Computed values

Eliashberg theory (on r2SCAN's linear response, with PBEsol's spin-orbit correction) run on In8 Pt1 Y2 (P4/mmm, no. 123) finished: r2SCAN electronic specific heat coefficient γ, including any spin-orbit correction = 13.56 mJ/(mol K²), anisotropic Eliashberg Tc with the r2SCAN functional (incl. SOC correction, if any) = 0.3 K, total EPC strength = 0.42, isotropic Eliashberg Tc = 0.3 K, clean-limit London penetration depth (r2SCAN, with any spin-orbit correction) = 52 nm, r2SCAN superconducting coherence length in the clean limit, including any spin-orbit correction = 2469 nm